## a-Al₀.₄₆B₀.₃Si₀.₂₄O₀.₈₇₉N₀.₄₉₄
r2SCAN+rVV10 results
remark: a learned potential made the glass
mass density: 2.698 g/cm3
E-modulus: 132.836 GPa
average number of nearest neighbors per cation: 3.855
avg. bond length: 1.701 angstrom
formation energy per atom: -2.226 eV/atom

## amorphous 43.9Al₂O₃–46SiO₂–10.1HfO₂ (mol%)
r2SCAN with HSE06's shift results
remark: a learned potential made the glass
computed optical band gap (Tauc): 5.952 eV
index of refraction at 633 nm: 1.639